First-principles data

- trigonal CsRb3IrCuC4 (P3m1, trigonal): HSE03 (remark: doubtful: it includes the strain energy of another functional's geometry) mixing enthalpy with respect to P-3m1 Rb4IrCuC4 and P-3m1 Cs4IrCuC4 3.431 meV atom⁻¹